unsupported 8-cation-layer (101) slab cleaved from ferroelectric o-HfO$_2$ (Pca21), P along c, 2 F⁻ adsorbed on the P+ surface and 2 F substituting for O on the P− surface per 36 Å²; one-shot HSE06 on r²SCAN+rVV10 orbitals and geometries (remark: not checked against measurements; it may have no barrier to the lower form; only metastable; the k-mesh can miss a band edge); χ (bulk CBM, P⁺ surface) 1.99 eV; electron affinity of the P− face measured from the bulk E$_C$ 1.52 eV
a free-standing (100) film of 4 cation layers cut from antipolar orthorhombic (Pbca) Hf0.5Zr0.5O2, indexed on a 10.0 × 5.2 × 5.1 Å cell, Hf and Zr in alternate planes, bare; r²SCAN+rVV10 (remark: not checked against measurements; the k-mesh can miss a band edge); depth of the bulk conduction band minimum below the mean vacuum level of the two faces 3.35 eV
a free-standing (010) film of 6 cation layers cut from monoclinic (P21/c) ZrO2, at +3% biaxial strain, bare; one-shot HSE06 on r²SCAN+rVV10 orbitals and geometries (remark: not checked against measurements; the k-mesh can miss a band edge); depth of the bulk conduction band minimum below the mean vacuum level of the two faces 3.28 eV
a free-standing (100) film of 6 cation layers cut from rock salt (Fm-3m) AlN, bare; HSE06 on r²SCAN+rVV10 geometries (remark: not checked against measurements; the k-mesh can miss a band edge); depth of the bulk conduction band minimum below the mean vacuum level of the two faces -0.82 eV
freestanding (110)-oriented cubic fluorite CeO$_2$ (Fm-3m) film 8 cation layers thick, lateral cell dimensions optimized, as-cut areas used, no adsorbates; one-shot HSE06 on r²SCAN+rVV10 orbitals and geometries (remark: not checked against measurements; one-shot gaps come out too wide in this compound; the k-mesh can miss a band edge); depth of the bulk conduction band minimum below the mean vacuum level of the two faces 1.62 eV
substrate-free alpha-Al$_2$O$_3$ film (R$\bar{3}$c corundum) with (0001) orientation and 8 layers of cations, hkl in the 4.8 × 4.8 × 13.0 Å cell setting, 2 HF/20 Å² adsorbed on each face; one-shot HSE06 on r²SCAN+rVV10 orbitals and geometries (remark: not checked against measurements; the lowest empty level may be a vacuum state; sensitive to the arrangement of H; the k-mesh can miss a band edge); χ (face with higher E$_{vac}$) 2.10 eV; EA (lower-vacuum-level face) 0.61 eV; calculated E$_{gap}$ (counting any surface states) 6.06 eV
wurtzite ZnO (11$\bar{2}$0) slab model (space group P63mc, 10 cation layers, no substrate), after replacement of 1 O with 1 NH per 29 Å² on each of the two surfaces; r²SCAN+rVV10 (remark: not checked against measurements; sensitive to the arrangement of H; the k-mesh can miss a band edge); depth of the bulk conduction band minimum below the mean vacuum level of the two faces 4.22 eV
unsupported 10-cation-layer slab model of the rutile (P42/mnm) TiO$_2$ (101) surface, bare surfaces; one-shot HSE06 on r²SCAN+rVV10 orbitals and geometries (remark: not checked against measurements; one-shot gaps come out too wide in this compound; the k-mesh can miss a band edge); EA (average of both surfaces) 3.71 eV; calculated E$_{gap}$ (counting any surface states) 3.91 eV